Ti4CuTe8 [F-43m] | LDA (remark: doubtful: it includes the strain energy of another functional's geometry) | formation energy per atom -0.6 eV/atom